Computed values

SiH3CH3* → CH3* + SiH3* step on Si-terminated C54 TiSi2(111) at an Cl pre-coverage of 10.3 nm⁻², slab cell with a surface area of 1.36 nm²
functional: optB88-vdW//rev-vdW-DF2
remark: the same calculation in rev-vdW-DF2 missed its lab check on clean surfaces' barriers; the layer has a lower arrangement that the search missed; the barrier may be too high, as the path starts above the reactants' lowest state; the surface itself rearranges; counts from the reactant's rearranged layer; the top may be too high, as its layer is in a higher form than the reactant's; may include a further rebuilding of the surface; it binds differently on the clean surface
energy of the transition state less that on the clean surface, both relative to the gas: 2.23 eV

elementary step RuF5* + B* ⟶ RuF4* + BF* on B-precovered Ru(0001) at 23.6 B per nm², slab cell with a surface area of 1.02 nm²
functional: rev-vdW-DF2
remark: this method missed its lab check on clean surfaces' barriers; the layer has a lower arrangement that the search missed; the surface itself rearranges; the search may have missed a lower arrangement of the layer; only an estimate, as no saddle converged; the top lies below the separated reactants or products
energy of the transition state less that on the clean surface, both relative to the gas: -1.31 eV

the reaction H2* → 2 H* on Al/Ir-terminated IrAl(110) precovered with 11.7 H per nm², 1.02 nm² cell
functional: optB88-vdW//rev-vdW-DF2
remark: the same calculation in rev-vdW-DF2 missed its lab check on clean surfaces' barriers; the clean surface's value is doubtful; it binds differently on the clean surface
energy of the transition state less that on the clean surface, both relative to the gas: 0.93 eV

the reaction Si2H6* → SiH3SiH2* + H* on Co/Si-terminated CoSi(100) precovered with 2.6 acac per nm², 1.56 nm² cell, acac: acetylacetonate
functional: r2SCAN+rVV10//rev-vdW-DF2
remark: the same calculation in rev-vdW-DF2 missed its lab check on clean surfaces' barriers; the slab's lower magnetic state isn't used; the clean surface's cell may differ in width
energy of the transition state less that on the clean surface, both relative to the gas: 1.83 eV